First-principles data

We ran RPBE on r2SCAN+rVV10 geometries on one Hf atom on free-standing monolayer 1H-MoS2 with Nb in place of one Mo (remark: not checked against measurements; a trap on the path costs more to leave; assumes that the spin changes freely) and found that its permeation barrier across the sheet, referenced to the landing site is 3.19 eV. When one Li atom on free-standing pristine monolayer InSe is calculated with HSE06+rVV10 on r2SCAN+rVV10 geometries (remark: not checked against measurements), the permeation barrier across the sheet, referenced to the landing site is 1.10 eV. We ran RPBE on r2SCAN+rVV10 geometries on one Co atom on free-standing nanoporous graphene with a H-terminated one-ring pore (6 C atoms removed, 6 rim atoms each bonded to one H) (remark: not checked against measurements; assumes that the spin changes freely) and found that its permeation barrier across the sheet, referenced to the landing site is 0.80 eV. When one Cs atom on free-standing pristine monolayer 1T-TiS2 is calculated with HSE06+rVV10 on r2SCAN+rVV10 geometries (remark: not checked against measurements), the permeation barrier across the sheet, referenced to the landing site is 7.91 eV. We ran rev-vdW-DF2 on r2SCAN+rVV10 geometries on isolated Au atom on defective free-standing ML InSe (one V_Se, upper face) (remark: not checked against measurements) and found that its top-to-bottom penetration barrier (Eb) from the as-landed adsorbed state is 1.79 eV and its penetration barrier from below, relative to the landing site is 0.07 eV. We ran r2SCAN+rVV10 on rev-vdW-DF2 geometries on Ru single atom on pristine 1H-phase NbS2 monolayer, free-standing (remark: not checked against measurements; noisy, as this method makes the sheet falsely magnetic) and found that its permeation barrier across the sheet, referenced to the landing site is 2.16 eV and its cross-layer diffusion barrier from the global-minimum site is 3.14 eV. When one Pd atom on a free-standing octahedral (1T) PtS2 monolayer missing one S atom from the upper face and a nearest S atom from the lower face is calculated with HSE06+rVV10 on r2SCAN+rVV10 geometries (remark: not checked against measurements; the empty opening is metastable), the permeation barrier across the sheet, referenced to the landing site is 2.56 eV. We ran r2SCAN+rVV10 on In single atom on pristine 1H-phase MoTe2 monolayer, free-standing (remark: not checked against measurements) and found that its permeation barrier across the sheet, referenced to the landing site is 2.99 eV. We ran r2SCAN+rVV10 on free-standing monolayer 1H-MoS2 with one Re_Mo substitutional defect and one adsorbed W atom (remark: not checked against measurements; a trap on the path costs more to leave) and found that its permeation barrier across the sheet, referenced to the landing site is 2.68 eV. When Zr adatom on free-standing 1L 1H-TaS2 with one V_Ta point defect is calculated with RPBE on rev-vdW-DF2 geometries (remark: not checked against measurements; a trap on the path costs more to leave; leaving the opening costs more), the permeation barrier across the sheet, referenced to the landing site is 0.03 eV. We ran RPBE on r2SCAN+rVV10 geometries on Na single atom + 21.8° 5/7 tilt GB (B-B bonds) in free-standing h-BN monolayer (remark: not checked against measurements) and found that its top-to-bottom penetration barrier (Eb) from the as-landed adsorbed state is 5.80 eV and its penetration barrier from below, relative to the landing site is 5.63 eV. When one Co atom on free-standing pristine monolayer 1T-TiS2 is calculated with rev-vdW-DF2 on r2SCAN+rVV10 geometries (remark: not checked against measurements), the permeation barrier across the sheet, referenced to the landing site is 1.71 eV. When Sn on free-standing divacancy graphene is calculated with RPBE on r2SCAN+rVV10 geometries (remark: not checked against measurements; a trap on the path costs more to leave; the highest hop lies on one face, not in the crossing; leaving the opening costs more), the permeation barrier across the sheet, referenced to the landing site is 0.44 eV. When one Au atom on a free-standing octahedral (1T) TiS2 monolayer missing one S atom from the upper face and a nearest S atom from the lower face is calculated with HSE06+rVV10 on r2SCAN+rVV10 geometries (remark: not checked against measurements; the empty opening is metastable; leaving the opening costs more), the permeation barrier across the sheet, referenced to the landing site is 1.52 eV. When one Cs atom on free-standing graphene with a six-atom hole (one ring) whose 6 rim atoms are replaced by O is calculated with rev-vdW-DF2 on r2SCAN+rVV10 geometries (remark: not checked against measurements; leaving the opening costs more), the permeation barrier across the sheet, referenced to the landing site is 0.35 eV. When Ti on free-standing pristine 1L 1H-MoS2 under +4% biaxial strain (tensile) is calculated with r2SCAN+rVV10 (remark: not checked against measurements; may not be converged; assumes that the spin changes freely), the permeation barrier across the sheet, referenced to the landing site is 0.89 eV. We ran RPBE on r2SCAN+rVV10 geometries on Mg single atom + 21.8° 5/7 tilt GB (N-N bonds) in free-standing h-BN monolayer (remark: not checked against measurements; the highest hop lies on one face, not in the crossing) and found that its top-to-bottom penetration barrier (Eb) from the as-landed adsorbed state is 1.88 eV and its penetration barrier from below, relative to the landing site is 2.08 eV. We ran r2SCAN+rVV10 on isolated Ni atom on defective free-standing ML InSe (one V_Se, upper face) (remark: not checked against measurements; from below, a trap on the path costs more to leave) and found that its top-to-bottom penetration barrier (Eb) from the as-landed adsorbed state is 0.94 eV and its penetration barrier from below, relative to the landing site is 0.50 eV. When single Sr atom on suspended graphene with one C vacancy and N substituted at all 3 rim sites is calculated with r2SCAN+rVV10 (remark: not checked against measurements), the permeation barrier across the sheet, referenced to the landing site is 6.80 eV. When In single atom on a free-standing 1H-MoS2 monolayer with a single O-for-S substitution in the top S layer is calculated with HSE06+rVV10 on r2SCAN+rVV10 geometries (remark: not checked against measurements), the top-to-bottom penetration barrier (Eb) from the as-landed adsorbed state is 6.18 eV and the penetration barrier from below, relative to the landing site is 5.76 eV. We ran RPBE on r2SCAN+rVV10 geometries on single Pt atom on free-standing graphene with a six-atom vacancy (one ring removed) whose 6 edge atoms are substituted by O (remark: not checked against measurements) and found that its permeation barrier across the sheet, referenced to the landing site is 2.02 eV. We ran r2SCAN+rVV10 on one Ga atom on a free-standing octahedral (1T) PtS2 monolayer missing one S atom from the upper face and a nearest S atom from the lower face (remark: not checked against measurements; the empty opening is metastable; a trap on the path costs more to leave; leaving the opening costs more) and found that its permeation barrier across the sheet, referenced to the landing site is 0.77 eV. We ran RPBE-D3(0) on r2SCAN+rVV10 geometries on S/1H-WS2 (one S atom, pristine free-standing monolayer) (remark: r2SCAN+rVV10 missed the one such barrier measured; bonds of the sheet break open; the guest pulls one of the sheet's atoms from its place; the atom probably desorbs more easily than it passes; changing places with one of the sheet's atoms may be far easier; changing places with one of the sheet's atoms is probably far easier; partly strain, at r2SCAN+rVV10's lattice constant) and found that its activation energy for crossing the sheet from the site where it lands is 5.82 eV. We ran rev-vdW-DF2 on r2SCAN+rVV10 geometries on single Rh atom on suspended h-BN monolayer with a tetravacancy centred on one N whose 6 edge atoms are substituted by O (remark: not checked against measurements) and found that its permeation barrier across the sheet, referenced to the landing site is 0.39 eV.